At the r2SCAN+rVV10 with HSE06 band edges level, the PbSe (111)/NaHoS2 (0001) interface (remark: 4f levels left out; this method missed its lab check) shows a conduction band lineup (PbSe measured from NaHoS2) of -1.52 eV.
At the r2SCAN+rVV10 with HSE06 band edges level, the TlI (001)/ZnSe (110) interface (remark: this method missed its lab check) shows a conduction band lineup (TlI measured from ZnSe) of -0.59 eV.
At the r2SCAN+rVV10 with HSE06 band edges level, the Ag2ZnSnS4 (001)/Bi2Se3O10 (100) interface (remark: this method missed its lab check) shows a conduction band lineup (Ag2ZnSnS4 measured from Bi2Se3O10) of -0.09 eV.
According to r2SCAN+rVV10 with HSE06 band edges, the MgS (100)/BiInO3 (110) interface (remark: this method missed its lab check) has a conduction band lineup (MgS measured from BiInO3) of 0.79 eV.
According to r2SCAN+rVV10 with HSE06 band edges, the CaCrO4 (101)/PtAs2 (110) interface (remark: this method missed its lab check) has a conduction band lineup (CaCrO4 measured from PtAs2) of 0.03 eV.
At the r2SCAN+rVV10 with HSE06 band edges level, the PbSe (111)/Li3P (10-10) interface (remark: this method missed its lab check) shows a conduction band lineup (PbSe measured from Li3P) of -0.57 eV.
At the r2SCAN+rVV10 with HSE06 band edges level, Fd-3m Bi2Sn2O7(110) on P3121 Te(10-10) (remark: this method missed its lab check) shows a conduction band lineup (Bi2Sn2O7 measured from Te) of 0.78 eV.
At the r2SCAN+rVV10 with HSE06 band edges level, the Bi4Ge3O12 (100)/cubic GaN (100) interface (remark: this method missed its lab check) shows a conduction band lineup (Bi4Ge3O12 measured from GaN) of 1.78 eV.